Computed values

When a nickel atom occupying a copper lattice site in stannite Cu₂ZnSnSe₄ (sublattice concentration 1/8) is calculated with DFT (PBEsol), the length of lattice vector a is 5.644 Å, the length of lattice vector c is 11.37 Å, the average nearest-neighbor distance at the 4-coordinate dopant site is 2.308 Å and the per-atom volume change ΔV/V_0 is -0.478 %.
When a (110)-oriented surface of zinc-blende HgSe (space group F4̄3m) (thickness t = 11.1 Å) is calculated with HSE06 hybrid DFT, the calculated E_g (direct) is 0.950 eV. As measured, bulk HgSe (F-43m) has a band gap of 0.0 eV (zero-gap material).
We ran optB88-vdW on a 2D sheet of monoclinic Al₂InGaTeSe₃ (space group Cm) (2 layers thick) (remark: doubtful) and found that its valence band maximum below the vacuum level is 6.0 eV.
We ran DFT (PBEsol) on a (001)-oriented surface of ullmannite-type PdSbS (thickness t = 6.3 Å) (remark: doubtful: it includes the strain energy of another functional's geometry) and found that its surface energy per unit area is 0.7 J/m2.
When a neutral missing sulfur atom (next to 1 Nb and 2 W) in a sheet of NbWS₄ (36-site supercell, all Δμ = 0 relative to the elemental phases) is calculated with DFT (PBEsol), the formation energy E_f is 3.0 eV.
We ran DFT (PBE) on a (010)-oriented surface of monoclinic NiCuAl (space group Cm) (thickness t = 4.1 Å) and found that its surface energy per unit area is 1.8 J/m2.
We ran PET-OMAD-S (machine-learned potential) on PtPdGeSi (space group Pmc21) and found that its atomic volume is 15 A^3/atom.
We ran DFT (PBE) on a (110)-oriented surface of zinc-blende HfC (space group F4̄3m) (thickness t = 14.3 Å) and found that its EA is 3.0 eV.
We ran vdW-DF-cx on the (10-10) surface of Ag2In3 (space group P-3m1) (4.1 Å film) and found that its density of states within about 0.2 eV of the Fermi energy is 0.681 states/eV per atom.
We ran DFT (PBE) on a neutral B interstitial in TaNbN (space group P31m) (27-atom cell, from the pure elements) and found that its formation energy E_f is 0.8 eV.
When B substituting for C in Ge7C (space group P-3m1) (25% B) is calculated with DFT (PBEsol), the density of states within about 0.4 eV of the Fermi energy is 0.153 states/eV per atom.
We ran DFT-LDA on a fluorine atom occupying a hydrogen lattice site in fluorite-type NbH₂ (sublattice concentration 1/16) and found that its density of states within about 0.4 eV of the Fermi energy is 0.334 states/eV per atom.
We ran rSCAN on a substitutional aluminum atom (site 1 of 2) in R8 Ge (sublattice concentration 1/32) and found that its density of states within about 0.4 eV of the Fermi energy is 0.118 states/eV per atom.
When a (112̄0)-oriented surface of rhombohedral CoNiSi₄ (space group R3̄m) (thickness t = 9.4 Å) is calculated with r2SCAN meta-GGA, the density of states within about 0.2 eV of the Fermi energy is 0.360 states/eV per atom.
We ran DFT (PBEsol) on orthorhombic HfPtSi (space group Pnma) and found that its ΔE_f is -1.2 eV/atom.
When a 2D sheet of monoclinic BiSbTe₃ (space group P2/m) (3 layers thick) is calculated with PBE+D3, the calculated E_g (direct) is 0.339 eV.
We ran DFT-LDA on a slab model of the (0001) surface of AgCu₃O₂ (slab thickness of about 12 Å, indexed in the ordered cell, O atoms nearest the surface replaced with Se) and found that its EA is 4.4 eV.
When a neutral missing indium atom (site 2 of 3) in monoclinic In₃GaAs₂Sb₂ (space group Pm) (32-site supercell) is calculated with revPBE, the density of states within about 0.4 eV of the Fermi energy is 0.218 states/eV per atom.
We ran r2SCAN+D3(BJ) on a 2D sheet of orthorhombic GaTeCl (space group Pnnm) (1-layer) and found that its avg. NN distance r_NN is 2.326 Å, its z_max − z_min of the atomic positions is 5.239 Å, its length of lattice vector a is 4.097 Å and its b lattice parameter is 5.824 Å.
When monoclinic GeSi₁₅ (space group Cm) is calculated with r2SCAN meta-GGA, the length of lattice vector a is 17.64 Å, the b lattice parameter is 3.858 Å and the length of lattice vector c is 12.73 Å.
When a (100)-oriented surface of monoclinic TaMnSi₄ (space group C2/m) (thickness t = 11.7 Å) is calculated with PET-OMat-S (machine-learned potential), the surface energy per unit area is 1.4 J/m2.
When a (100)-oriented surface of monoclinic WMoIn₂As₂ (space group C2/m) (thickness t = 9.3 Å) is calculated with optB86b-vdW, the calculated E_g is 0.0 eV.
When a (100)-oriented surface of tetragonal RhCuAl₄ (space group I422) (thickness t = 12.0 Å) is calculated with DFT (PBEsol), the E_vac − E_F is 4.3 eV.
When a (111)-oriented surface of cubic Mo₃Ni (space group Pm3̄m) (thickness t = 6.6 Å) is calculated with DFT (PBE), the density of states within about 0.2 eV of the Fermi energy is 1.307 states/eV per atom.
When a gold atom occupying a platinum lattice site in orthorhombic Rb₂PtS₂ (space group Immm) (25% Au doping) is calculated with DFT (PBE), the total spin moment per cell is 0.999 μB and the largest single-site spin moment (m_max) is 0.264 μB.
We ran DFT-LDA on a 2D sheet of rhombohedral GeBi₂Te₄ (space group R3m) (1-layer) (remark: doubtful) and found that its valence band maximum below the vacuum level is 5.4 eV.
When Sn3S5Se (space group P3m1) is calculated with SevenNet-l3i5+D3(BJ) (machine-learned potential), the bulk modulus B_0 is 35 GPa.
We ran HSE06 hybrid DFT on a (112̄0)-oriented surface of rhombohedral YLuSe₂F₂ (space group R3̄m) (thickness t = 6.1 Å) and found that its valence band maximum below the vacuum level is 5.5 eV.
We ran HSE06@PBE on monoclinic SrSnO₂ (space group P2₁/c) and found that its calculated E_g is 2.5 eV.
We ran r2SCAN+rVV10 on a (100)-oriented surface of tetragonal Tl₂CdSnTe₄ (space group I4̄2m) (thickness t = 8.7 Å) and found that its valence band maximum below the vacuum level is 5.7 eV.
We ran PET-MAD-S 1.6 (machine-learned potential) on Mg2GeSiN4 (space group Pc) and found that its ΔE_f is -1.1 eV/atom.
We ran r2SCAN+rVV10 on a 2D sheet of monoclinic Mo₂TeS₃ (space group Cm) (1-layer) (remark: doubtful) and found that its valence band maximum below the vacuum level is 5.2 eV.